Computed values

DFT (r2SCAN) run on Ni2FeMo (I4/mmm, no. 139) finished: V/N = 12.0 Å³ per atom
DFT (r2SCAN) run on Au2Pd6Mn (P-1, no. 2) finished: V/N = 15.5 Å³ per atom